Simulation summary

1. cubic Si [Fd-3m], Ge_i at the 90° Shockley partial, Burgers vector 1/6⟨112⟩, line along ⟨110⟩, glide plane (111), core structure: glide set, with the double-period reconstruction, one defect per 15.4 Å of line: HSE06 on r2SCAN geometries (remark: the same calculation in r2SCAN missed its lab check; the core shifts or is rebuilt, so it depends on the defects' spacing) defect–dislocation interaction energy at E$_{F}$ = E$_{g}$/2 above the VBM, attraction counted as positive, charge 0 at the core and +2 in bulk 2.03 eV, dislocation binding energy of the defect with charge 0, positive if attractive 2.13 eV, dislocation binding energy of the defect with charge -1, positive if attractive 2.49 eV